DFT results

| Formula | Case | Method | Remark | Result |
|---|---|---|---|---|
| amorphous HfO2 with 6.7 OH/nm² | reaction C2H5O* + H2O → EtOH + OH* at a full inhibitor layer of ethanol (bound by EtOH + OH* → C2H5O* + H2O; 5.9 per nm²), 1.19 nm² supercell, gas pressure 10 Pa | transition-state theory on rev-vdW-DF2//r2SCAN+rVV10 | r2SCAN+rVV10 missed its lab check on layers' densities and losses; one patch of a glass that a learned potential made; the reference surface relaxed to a lower form | activation energy of the reaction from the adsorbed state, from the local Arrhenius slope at 250 °C 0.61 eV; log10 of the forward rate constant from the adsorbed state (s⁻¹) at 250 °C 7.1; common logarithm of the rate coefficient for the reverse process (per second) at 250 °C 12.3; log10 of the reaction probability per impingement at T = 250 °C -1.2 |
| Si(100)-(2×1):H with one H per dimer atom | reaction [C4H9O3P]H* + MoCl5 → [C4H9O3P]MoCl4* + HCl at a full inhibitor layer of butylphosphonic acid (bound by BuPO3H2 + H* → PC4H10O3* + H2; 5.1 per nm²), 1.18 nm² supercell, gas pressure 10 Pa | transition-state theory on r2SCAN+rVV10 | not checked against measurements; from a constrained structure, not a true saddle; its electronic state is in doubt; the true top may be higher; with estimated vibrations | activation energy of the reaction from the adsorbed state, from the local Arrhenius slope at 400 °C 2.16 eV; log10 A (s⁻¹), reaction from the adsorbed state, 400 °C 12.7; log10 of the forward rate constant from the adsorbed state (s⁻¹) at 400 °C -3.4; log10 of the reaction probability per impingement at T = 400 °C -15.5 |
| Pt (111), bare | reaction Mo(NtBu)2(NMe2)2 → C12H29MoN4* + H* (by C-H scission; Mo(NtBu)2(NMe2)2 = bis(tert-butylimido)bis(dimethylamido)molybdenum), 1.07 nm² supercell, gas pressure 10 Pa | transition-state theory on r2SCAN+rVV10 | this method missed its lab check on sticking probabilities; its electronic state is in doubt; with estimated vibrations | activation energy of the reaction from the adsorbed state, from the local Arrhenius slope at 250 °C 0.57 eV; log10 A (s⁻¹), reaction from the adsorbed state, 250 °C 13.0; log10 of the forward rate constant from the adsorbed state (s⁻¹) at 250 °C 7.5; common logarithm of the rate coefficient for the reverse process (per second) at 250 °C 1.6; log10 of the reaction probability per impingement at T = 250 °C 0.0 |
| clean TiN(100) | reaction [C4H11O3Si]* + Ru(tmm)(CO)3 → [C4H11O3Si]Ru(tmm)(CO)2* + CO (Ru(tmm)(CO)3 = tricarbonyl(trimethylenemethane)ruthenium) at a full inhibitor layer of butyltrihydroxysilane (bound by Si(nBu)(OH)3 → SiC4H11O3* + ½ H2; 5.6 per nm²), less one molecule per cell,, 1.78 nm² supercell, gas pressure 10 Pa | transition-state theory on rev-vdW-DF2//r2SCAN+rVV10 | not checked against measurements; from a constrained structure, not a true saddle; with estimated vibrations | activation energy of the reaction from the adsorbed state, from the local Arrhenius slope at 250 °C 4.29 eV; log10 of the forward rate constant from the adsorbed state (s⁻¹) at 250 °C -30.0; log10 of the reaction probability per impingement at T = 250 °C -43.4 |
| amorphous SiO2 with 4.1 OH/nm² | reaction O-H* + Ru(EtCp)2 → O-Ru(EtCp)* + EtCpH (Ru(EtCp)2 = bis(ethylcyclopentadienyl)ruthenium) at a full inhibitor layer of trimethoxy(phenyl)silane (bound by SiPh(OMe)3 + H* → SiC8H11O2* + CH4O; 2.1 per nm²), less one molecule per cell,, 1.45 nm² supercell, gas pressure 10 Pa | transition-state theory on HSE06-D3(BJ)//r2SCAN+rVV10 | not checked against measurements; one patch of a glass that a learned potential made; the reference layer relaxed to a lower form; the slab has a lower form; with estimated vibrations | activation energy of the reaction from the adsorbed state, from the local Arrhenius slope at 250 °C 2.09 eV; log10 of the forward rate constant from the adsorbed state (s⁻¹) at 250 °C -7.3; common logarithm of the rate coefficient for the reverse process (per second) at 250 °C 7.3; Arrhenius desorption energy E_des of the gaseous product, T = 250 °C 1.56 eV; log10 of the desorption rate constant of the gaseous product in s⁻¹ at 250 °C 0.9; lg(r_f / s⁻¹) per site, reverse reaction excluded, T = 250 °C -12.4 |
| β-Si3N4(0001) with 6.0 OH/nm² and 6.0 NH/nm² | reaction C4H12NSi* + H2 → C4H13NSi + H* at a full inhibitor layer of bis(dimethylamino)dimethylsilane (bound by SiMe2(NMe2)2 + H* → SiC4H12N* + C2H7N; 2.0 per nm²), 1.50 nm² supercell, gas pressure 10 Pa | transition-state theory on optB88-vdW//r2SCAN+rVV10 | r2SCAN+rVV10 missed its lab check on layers' densities and losses; the slab has a lower form | activation energy of the reaction from the adsorbed state, from the local Arrhenius slope at 250 °C 2.61 eV; log10 of the forward rate constant from the adsorbed state (s⁻¹) at 250 °C -16.4; common logarithm of the rate coefficient for the reverse process (per second) at 250 °C -1.5; Arrhenius desorption energy E_des of the gaseous product, T = 250 °C 0.64 eV; log10 of the desorption rate constant of the gaseous product in s⁻¹ at 250 °C 10.6; log10 of the reaction probability per impingement at T = 250 °C -27.5 |
| W (110), bare | reaction Hf(OtBu)4 → C16H35HfO4* + H* (by C-H scission; Hf(OtBu)4 = tetrakis(tert-butoxo)hafnium) at a full inhibitor layer of ethanol (bound by EtOH → C2H5O* + ½ H2; 6.7 per nm²), less one molecule per cell,, 1.48 nm² supercell, gas pressure 10 Pa | transition-state theory on optB88-vdW//r2SCAN+rVV10 | not checked against measurements; an unconfirmed saddle; the inhibitors move aside, over an unknown barrier; the reference layer relaxed to a lower form; with estimated vibrations | activation energy of the reaction from the adsorbed state, from the local Arrhenius slope at 250 °C 2.05 eV; log10 of the forward rate constant from the adsorbed state (s⁻¹) at 250 °C -10.0; common logarithm of the rate coefficient for the reverse process (per second) at 250 °C 6.2; log10 of the reaction probability per impingement at T = 250 °C -20.4 |
| native cobalt oxide, modelled as wurtzite CoO(0001) with 5.7 bridging OH/nm² | reaction [C5H7O2]* + HfCl4 → Cl* + [C5H7O2]HfCl3* at a full inhibitor layer of acetylacetone (enol) (bound by Hacac + OH* → C5H7O2* + H2O; 2.8 per nm²), 1.40 nm² supercell, gas pressure 10 Pa | transition-state theory on HSE06-D3(BJ)//r2SCAN+rVV10 | not checked against measurements; from a constrained structure, not a true saddle; with estimated vibrations | activation energy of the reaction from the adsorbed state, from the local Arrhenius slope at 250 °C 0.63 eV; log10 of the forward rate constant from the adsorbed state (s⁻¹) at 250 °C 7.0; log10 of the reaction probability per impingement at T = 250 °C 0.0 |
| bare Ru(0001) | reaction Ru(tmm)(CO)3 → C7H5O3Ru* + H* (by C-H scission; Ru(tmm)(CO)3 = tricarbonyl(trimethylenemethane)ruthenium) at a full inhibitor layer of acetic acid (bound by AcOH → C2H3O2* + ½ H2; 7.6 per nm²), less one molecule per cell,, 1.57 nm² cell, gas at 10 Pa | transition-state theory on r2SCAN+rVV10 | not checked against measurements; with estimated vibrations | activation energy of the reaction from the adsorbed state, from the local Arrhenius slope at 250 °C 1.85 eV; log10 A (s⁻¹), reaction from the adsorbed state, 250 °C 12.5; log10 of the forward rate constant from the adsorbed state (s⁻¹) at 250 °C -5.3; common logarithm of the rate coefficient for the reverse process (per second) at 250 °C 8.3; log10 of the reaction probability per impingement at T = 250 °C -19.5 |
| monoclinic ZrO2(-111), hydroxylated (4.5 bridging OH per nm²) | reaction O-H* + HfCl4 → O-HfCl3* + HCl at a full inhibitor layer of trimethoxy(propyl)silane (bound by Si(nPr)(OMe)3 + H* → SiC5H13O2* + CH4O; 2.3 per nm²), 1.33 nm² supercell, gas pressure 10 Pa | transition-state theory on r2SCAN+rVV10 | not checked against measurements; other bonds change too; with estimated vibrations | activation energy of the reaction from the adsorbed state, from the local Arrhenius slope at 250 °C 0.97 eV; log10 A (s⁻¹), reaction from the adsorbed state, 250 °C 11.3; log10 of the forward rate constant from the adsorbed state (s⁻¹) at 250 °C 2.0; common logarithm of the rate coefficient for the reverse process (per second) at 250 °C 11.1; log10 of the reaction probability per impingement at T = 250 °C -11.5 |
| amorphous Al2O3 with 7.2 OH/nm² | reaction [C6H6N]* + WCl5 → Cl* + [C6H6N]WCl4 at a full inhibitor layer of aniline (bound by aniline + OH* → C6H6N* + H2O; 4.5 per nm²), less one molecule per cell,, 1.11 nm² supercell, gas pressure 10 Pa | transition-state theory on r2SCAN+rVV10 | not checked against measurements; one patch of a glass that a learned potential made; the slab has a lower form; with estimated vibrations | activation energy of the reaction from the adsorbed state, from the local Arrhenius slope at 400 °C 0.52 eV; log10 A (s⁻¹), reaction from the adsorbed state, 400 °C 10.8; log10 of the forward rate constant from the adsorbed state (s⁻¹) at 400 °C 6.9; log10 of the reaction probability per impingement at T = 400 °C -5.7 |
| Mo (110), bare | reaction [C3H5O]* + MoCl5 → Cl* + [C3H5O]MoCl4* at a full inhibitor layer of acetone (bound by acetone → C3H5O* + ½ H2; 4.6 per nm²), 1.54 nm² supercell, gas pressure 10 Pa | transition-state theory on rev-vdW-DF2//r2SCAN+rVV10 | not checked against measurements; each molecule is taken to wait as the bound ion; from a constrained structure, not a true saddle; the adsorbed precursor is ionized, so this holds only at about one per cell; the top may be a constrained point on the way into the layer; with estimated vibrations | activation energy of the reaction from the adsorbed state, from the local Arrhenius slope at 400 °C 0.37 eV; log10 of the forward rate constant from the adsorbed state (s⁻¹) at 400 °C 9.2; lg(r_f / s⁻¹) per site, reverse reaction excluded, T = 400 °C 4.1 |
| bare Cu(111) | reaction phenol → OPh* + H* (by O-H scission), 0.88 nm² cell, gas at 10 Pa | transition-state theory on r2SCAN+rVV10 | this method missed its lab check on sticking probabilities | activation energy of the reaction from the adsorbed state, from the local Arrhenius slope at 250 °C 0.53 eV; log10 A (s⁻¹), reaction from the adsorbed state, 250 °C 12.1; log10 of the forward rate constant from the adsorbed state (s⁻¹) at 250 °C 6.9; common logarithm of the rate coefficient for the reverse process (per second) at 250 °C 4.9; log10 of the reaction probability per impingement at T = 250 °C -1.1 |
| NH2/NH3-terminated AlN(0001), with NH2 on 3/4 and NH3 on 1/4 of the topmost Al atoms | reaction NH2* + aniline → NHPh* + NH3, 1.00 nm² supercell, gas pressure 10 Pa | transition-state theory on HSE06-D3(BJ)//r2SCAN+rVV10 | r2SCAN+rVV10 missed its lab check on sticking probabilities; a higher saddle may lie on the way; the polar slab has an unscreened field; the saddle may be that of another motion | activation energy of the reaction from the adsorbed state, from the local Arrhenius slope at 250 °C 1.92 eV; log10 of the forward rate constant from the adsorbed state (s⁻¹) at 250 °C -6.5; common logarithm of the rate coefficient for the reverse process (per second) at 250 °C 2.1; log10 of the reaction probability per impingement at T = 250 °C -18.0 |
| amorphous TiO2 with 4.1 OH/nm² | reaction [C4H9S]* + Ru(EtCp)2 → EtCp* + [C4H9S]Ru(EtCp) (Ru(EtCp)2 = bis(ethylcyclopentadienyl)ruthenium) at a full inhibitor layer of butanethiol (bound by BuSH + OH* → C4H9S* + H2O; 2.7 per nm²), less one molecule per cell,, 1.46 nm² supercell, gas pressure 10 Pa | transition-state theory on HSE06-D3(BJ)//r2SCAN+rVV10 | not checked against measurements; a higher saddle may lie on the way; from a constrained structure, not a true saddle; one patch of a glass that a learned potential made; the constraint may raise the top; the products lie above the transition state; with estimated vibrations | activation energy of the reaction from the adsorbed state, from the local Arrhenius slope at 250 °C 2.28 eV; log10 of the forward rate constant from the adsorbed state (s⁻¹) at 250 °C -9.2; log10 of the reaction probability per impingement at T = 250 °C -19.4 |
| amorphous Si2N2O with surface coverages of 1.7 nm⁻² for NH2, 3.4 nm⁻² for OH and 3.4 nm⁻² for NH | reaction NH2* + aniline → NHPh* + NH3, 1.18 nm² supercell, gas pressure 10 Pa | transition-state theory on ωB97M-V//r2SCAN+rVV10 | r2SCAN+rVV10 missed its lab check on sticking probabilities; a lower path may exist; its edge-sharing tetrahedra may be unusually reactive; one patch of a glass that a learned potential made; the slab has a lower form | activation energy of the reaction from the adsorbed state, from the local Arrhenius slope at 250 °C 1.57 eV; log10 of the forward rate constant from the adsorbed state (s⁻¹) at 250 °C -3.8; common logarithm of the rate coefficient for the reverse process (per second) at 250 °C -2.9; log10 of the reaction probability per impingement at T = 250 °C -13.9 |
| amorphous Ta2O5 with 4.7 OH/nm² | reaction O-[C3H9Si]* + Ru(EtCp)2 → O-Ru(EtCp)* + [C3H9Si]EtCp (Ru(EtCp)2 = bis(ethylcyclopentadienyl)ruthenium) at a full inhibitor layer of (dimethylamino)trimethylsilane (bound by SiMe3(NMe2) + H* → SiC3H9* + C2H7N; 3.9 per nm²), 1.27 nm² supercell, gas pressure 10 Pa | transition-state theory on HSE06-D3(BJ)//r2SCAN+rVV10 | not checked against measurements; crowded by its periodic images; from a constrained structure, not a true saddle; one patch of a glass that a learned potential made; the slab has a lower form; with estimated vibrations | activation energy of the reaction from the adsorbed state, from the local Arrhenius slope at 250 °C 6.69 eV; log10 of the forward rate constant from the adsorbed state (s⁻¹) at 250 °C -52.4 |